Calculated properties

transition-state theory on HSE06-D3(BJ)//r2SCAN+rVV10 gives the etch step (*O)3Si(OH) + H2O(g) → (*O)2Si(OH)2 + *OH (H2O breaking the Si-O back bond) on amorphous SiO2 surface with 1.4 free OH/nm² (reacting Si initially has O nearest neighbors at 1.62, 1.63, 1.65 and 1.66 Å and loses its bond to the one at 1.66 Å, 1.45 nm² cell) (remark: r2SCAN+rVV10 missed its lab check on barriers; one patch of a glass that a learned potential made; one site of one small amorphous model; the surface is metastable, as it has a lower form) a log10 of the rate of crossing the barrier in s⁻¹ (from the gas at 1 Torr, per free site, 250 °C) of 1.7, a log10 of the rate of crossing the barrier in s⁻¹ (from the gas at 1 Torr, per free site, 600 °C) of 1.8, a log10 of the rate constant of crossing the barrier in s⁻¹ (from the adsorbed state, 25 °C) of 1.2, a log10 of the rate constant of crossing the barrier in s⁻¹ (from the adsorbed state, 250 °C) of 5.8 and a log10 of the rate constant of crossing the barrier in s⁻¹ (from the adsorbed state, 600 °C) of 8.3.